When MoCp(CO)2(NO) adsorbed on Mo(321) precovered with 10.8 H per nm² (1.67 nm² of surface per periodic cell) is calculated with r2SCAN+rVV10//rev-vdW-DF2 (remark: the same calculation in rev-vdW-DF2 missed its lab check on clean surfaces; an adsorbed state may be short-lived), the E$_{ads}$ (negative if bound) is -5.30 eV. When Rh(MeCp)(chd) adsorbed on Rh(211) precovered with 7.3 CO per nm² (1.78 nm² cell, chd: 1,3-cyclohexadiene) is calculated with rev-vdW-DF2 (remark: this method missed its lab check on clean surfaces), the E$_{ads}$ (negative if bound) is -2.39 eV. When SiH2Cl2 adsorbed on Si-terminated C54-TiSi2(111) precovered with 4.4 CH3CH(CH3)O per nm² (1.36 nm² cell) is calculated with RPBE//rev-vdW-DF2 (remark: the same calculation in rev-vdW-DF2 missed its lab check on clean surfaces; the surface itself rearranges; the layer rearranges into a lower form than its reference; an adsorbed state may be short-lived; the search may have missed a lower arrangement of the layer), the E$_{ads}$ (negative if bound) is 0.15 eV. We ran optB88-vdW//rev-vdW-DF2 on C2H2 adsorbed on Al/Cu-terminated θ-CuAl2(101) (remark: the same calculation in rev-vdW-DF2 missed its lab check) and found that its E$_{ads}$ (negative if bound) is -2.02 eV and its formation energy referenced to gas-phase CH$_{4}$ and H$_{2}$ is 2.41 eV. We ran RPBE//rev-vdW-DF2 on TiF$_{4}$ on CH$_{3}$CH(CH$_{2}$)CH$_{3}$-covered, Al-terminated Al$_{3}$Ti(110) (CH$_{3}$CH(CH$_{2}$)CH$_{3}$ coverage 3.6 nm⁻²) (1.4 nm² of surface per periodic cell) (remark: the same calculation in rev-vdW-DF2 missed its lab check on clean surfaces) and found that its E$_{ads}$ (negative if bound) is 0.21 eV and its coverage-induced change in adsorption energy from the clean surface (positive if weaker) is 1.45 eV. When NbI$_{5}$ adsorbed on Si-terminated NbSi$_{2}$(10$\bar{1}$2) precovered with 9.8 H per nm² (1.53 nm² of surface per periodic cell) is calculated with rev-vdW-DF2 (remark: this method missed its lab check on clean surfaces; the surface itself rearranges; the layer rearranges into a higher form than its reference, and a lower one may exist), the E$_{ads}$ (negative if bound) is -2.38 eV. We ran ωB97M-V//r2SCAN+rVV10 on BMe3 adsorbed on bare monoclinic ZrO2(-111) (coverage 0.75 per nm², intact) (remark: not checked against measurements) and found that its adsorption energy E$_{ads}$ (negative = exothermic) is -1.47 eV. When the MoCl$_{5}$/β-Si$_{3}$N$_{4}$(0001) adsorption system, bare surface (undissociated, 0.67 molecules/nm²) is calculated with RPBE-D3//r2SCAN+rVV10 (remark: not checked against measurements; partly dissociated, with a bond stretched by over 18%; the gap nearly closes, so it's sensitive to the cell and method; the surface is metastable, as it has a lower form; at best metastable, as a reacted form is lower in r2SCAN+rVV10), the adsorption energy E$_{ads}$ (negative = exothermic) is -2.58 eV. When BCl$_{3}$ adsorbed on AlN(10$\bar{1}$0) carrying a single OH on every top-layer Al and a single H on every top-layer N (undissociated, 1.08 molecules/nm²) is calculated with RPBE-D3//r2SCAN+rVV10 (remark: not checked against measurements; the surface is metastable, as it has a lower form; a bond of the surface opens), the adsorption energy E$_{ads}$ (negative = exothermic) is -1.25 eV. We ran RPBE-D3//r2SCAN+rVV10 on N2 adsorbed on fluorinated rutile SnO2(110), with 4.7 terminal F and 4.7 bridging F per nm² (coverage 0.78 per nm², intact) (remark: not checked against measurements; depends on the slab's thickness) and found that its adsorption energy E$_{ads}$ (negative = exothermic) is -0.12 eV. When SiI2 adsorbed on Si-terminated HfSi(210) (axes b < c < a) is calculated with RPBE//rev-vdW-DF2 (remark: the same calculation in rev-vdW-DF2 missed its lab check), the E$_{ads}$ (negative if bound) is -2.14 eV and the energy of formation from HI(g), SiH$_{4}$(g) and H$_{2}$(g) is -2.17 eV. We ran r2SCAN+rVV10//rev-vdW-DF2 on Ru(C2H5)Cp(CO)2 adsorbed on Ru(10-15) precovered with 11.8 H per nm² (1.69 nm² of surface per periodic cell) (remark: the same calculation in rev-vdW-DF2 missed its lab check on clean surfaces) and found that its E$_{ads}$ (negative if bound) is -2.59 eV. When MoCl$_{5}$ on the (101) surface of α-cristobalite SiO$_{2}$ carrying 4.9 Si–CH$_{3}$ groups per nm² (undissociated, 0.61 molecules/nm²) is calculated with rev-vdW-DF2//r2SCAN+rVV10 (remark: not checked against measurements; at best metastable, as a reacted form is lower in r2SCAN+rVV10), the adsorption energy E$_{ads}$ (negative = exothermic) is -0.34 eV. When SF$_{6}$(ads) on bare monoclinic-phase HfO$_{2}$(001) (undissociated, 0.95 molecules/nm²) is calculated with HSE06-D3//r2SCAN+rVV10 (remark: not checked against measurements; the surface is metastable, as it has a lower form), the adsorption energy E$_{ads}$ (negative = exothermic) is -0.34 eV. We ran optB88-vdW//rev-vdW-DF2 on Sc(MeCp)3 adsorbed on Al/Sc-terminated Al3Sc(111) precovered with 6.9 H per nm² (2.03 nm² of surface per periodic cell) (remark: the same calculation in rev-vdW-DF2 missed its lab check on clean surfaces; the surface itself rearranges; the search may have missed a lower arrangement of the layer) and found that its E$_{ads}$ (negative if bound) is -1.33 eV and its coverage-induced change in adsorption energy from the clean surface (positive if weaker) is 0.38 eV. We ran HSE06-D3//r2SCAN+rVV10 on SiH3(NMe2) adsorbed on Si(111), with one F on each top Si atom (undissociated, 0.87 molecules/nm²) (remark: not checked against measurements; an idealized termination) and found that its adsorption energy E$_{ads}$ (negative = exothermic) is -0.43 eV. We ran r2SCAN+rVV10//rev-vdW-DF2 on I/RhAl(110) (Al/Rh termination, O precoverage 8.9 nm⁻²) (1.01 nm² of surface per periodic cell) (remark: the same calculation in rev-vdW-DF2 missed its lab check on clean surfaces; the surface itself rearranges; may include a further rebuilding of the surface) and found that its E$_{ads}$ (negative if bound) is -2.70 eV and its coverage-induced change in adsorption energy from the clean surface (positive if weaker) is 0.57 eV. When O3 adsorbed on bare tetragonal W2N(001), of the β-Mo2N type (coverage 0.68 per nm², intact) is calculated with r2SCAN+rVV10 (remark: this method missed its lab check; the surface is metastable, as it has a lower form; at best metastable, as a reacted form is lower in r2SCAN+rVV10), the adsorption energy E$_{ads}$ (negative = exothermic) is -5.77 eV. We ran r2SCAN+rVV10//rev-vdW-DF2 on the SiH$_{3}$N(CH$_{3}$)$_{2}$ adsorbate on a tetragonal WSi$_{2}$(112) slab with Si termination and a pre-existing W adlayer of 18.5 atoms nm⁻² (1.24 nm² of surface per periodic cell) (remark: the same calculation in rev-vdW-DF2 missed its lab check on clean surfaces; a pose with a barely broken bond is lower; an adsorbed state may be short-lived; it may split as it lands; the layer is metastable) and found that its E$_{ads}$ (negative if bound) is -4.46 eV. When Pt(MeCp)Me3 adsorbed on Ge(100)-(2×1), with one OH and one H on each dimer, and every OH on the same side of the row (undissociated, 0.78 molecules/nm²) is calculated with HSE06-D3//r2SCAN+rVV10 (remark: not checked against measurements), the adsorption energy E$_{ads}$ (negative = exothermic) is -0.74 eV. We ran RPBE//rev-vdW-DF2 on Si$_{3}$H$_{8}$ at Ni-terminated Ni$_{2}$Si(100) (δ phase, b < a < c axis convention) precovered by 5.7 Cl per nm² (1.05 nm² of surface per periodic cell) (remark: the same calculation in rev-vdW-DF2 missed its lab check on clean surfaces; an adsorbed state may be short-lived; it may split as it lands) and found that its E$_{ads}$ (negative if bound) is -0.41 eV. When MoCl5 adsorbed on bare bixbyite In2O3(111) (coverage 0.56 per nm², intact) is calculated with r2SCAN+rVV10 (remark: not checked against measurements; partly dissociated, with a bond stretched by over 18%; at best metastable, as a reacted form is lower in r2SCAN+rVV10; a bond of the surface opens), the adsorption energy E$_{ads}$ (negative = exothermic) is -3.13 eV. When CF$_{2}$/WC(0001) (W-terminated, clean) (undissociated, 1.14 molecules/nm²) is calculated with rev-vdW-DF2 (remark: the same calculation in r2SCAN+rVV10 missed its lab check; at best metastable, as a reacted form is lower in r2SCAN+rVV10), the adsorption energy E$_{ads}$ (negative = exothermic) is -2.74 eV. When CH3 adsorbed on Si-terminated NiSi2(111) precovered with 3.5 CH3 per nm² (1.15 nm² of surface per periodic cell) is calculated with RPBE//rev-vdW-DF2 (remark: the same calculation in rev-vdW-DF2 missed its lab check on clean surfaces), the E$_{ads}$ (negative if bound) is -2.09 eV and the coverage-induced change in adsorption energy from the clean surface (positive if weaker) is 0.20 eV.